Calculated properties

According to DD-RSH-CAM with spin-orbit coupling, Tl₂AlF₅ [P4/mmm] has a computed smallest vertical gap relative to the band gap E_g, both from DD-RSH-CAM of 0.13 eV.
At the r2SCAN meta-GGA level, Ti₂RuPd₂(105) surface [I4/mmm] shows a work function Φ of 4.4 eV.
According to r2SCAN meta-GGA, the (111) surface of K2As3 [Fddd] has a surface energy γ of 0.2 J m⁻².
At the r²SCAN+rVV10 level, Pb₃SnTe₄(101) surface [Pmm2] shows a surface energy γ of 0.3 J m⁻².
At the r2SCAN meta-GGA level, FeRuP [P-62m] shows a largest site-resolved magnetic moment of 2.89 μB, a magnetization of 0.92 T, a spin polarization ratio at the Fermi energy (absolute value) of 57 % and an energy advantage of parallel spin alignment over the best alternative arrangement of 11.9 meV per magnetic atom.
At the r2SCAN meta-GGA level, a neutral N vacancy in CaBe8C3N2 [P-3m1] shows a vacancy-induced Δμ_tot of 0.00 μB.
At the r²SCAN+rVV10 level, RbNaTaNCl₄ [Ama2] shows a net spin moment of 0.0 Bohr magnetons per atom.
According to r²SCAN+rVV10, Dy2CF2 [P4/nmm] has a modulus of elasticity in shear of 66 GPa and a modulus of elasticity in tension of 167 GPa.
According to G₀W₀@r²SCAN (with r²SCAN's spin-orbit coupling added), Cd₂RuCl₆ [C2/m] has a computed E_g^dir (G0W0+SOC) of 3.17 eV and a lowest direct bandgap relative to the fundamental bandgap (one-shot GW with spin-orbit interaction) of 0.08 eV.
According to HSE06 hybrid DFT, In₄Al₂S₉ [P2₁] has a computed direct band gap of 3.19 eV.
At the r²SCAN+rVV10 level, Li₂Tl₃AgIn₆Se₁₂ [C2/m] shows a bulk modulus K of 52 GPa.
According to HSE06 hybrid DFT, NdAgTe2 [P-421m] (remark: 4f levels left out) has a computed direct band gap of 1.49 eV and a computed SOC-corrected band gap of 1.39 eV.
At the r2SCAN meta-GGA level, Co₃GaGe₂ [P6/mmm] shows a root-mean-square band velocity at E_F of 3.96 10⁵ m/s, an unscreened plasma frequency along a of 2.10 eV, an ω_p,b of 2.10 eV and a Drude plasma frequency for E ∥ c of 4.66 eV.
According to DFT-LDA, Sc2Hf4Pd16Si7 [P4/mmm] has a net spin moment of 0.0 Bohr magnetons per atom.
According to r²SCAN+rVV10, CaAu(BF₄)F₆ [R-3] has a density of 4.44 g cm⁻³, an energy above the convex hull of competing phases of 14 meV per atom and a cohesive energy of the solid of 4.07 eV atom⁻¹.
According to r2SCAN meta-GGA, ScFeGa5 [P4/mmm] has a density of 6.58 g cm⁻³, an energy above the convex hull of competing phases of -12 meV per atom, a cohesive energy of the solid of 3.63 eV atom⁻¹ and an electronic density of states at the Fermi level N(E_F) of 0.26 per eV per atom.